{"compound": "D03 Fe₃Ge", "system": "Ni substituting for Fe (next to 4 Fe and 4 Ge), 1 out of 24", "method": "r2SCAN+rVV10", "density of states within about 0.4 eV of the Fermi level [states/eV per atom]": 0.697, "spin polarisation near the Fermi level [%]": -44.74, "net spin moment of the cell [μB]": 55.22, "largest spin moment on one atom [μB]": 2.744}
{"compound": "hexagonal Ta₆CrAlC₄", "space_group": "P6̄m2, No. 187", "method": "PBEsol", "density of states within about 0.4 eV of the Fermi level [states/eV per atom]": 0.384}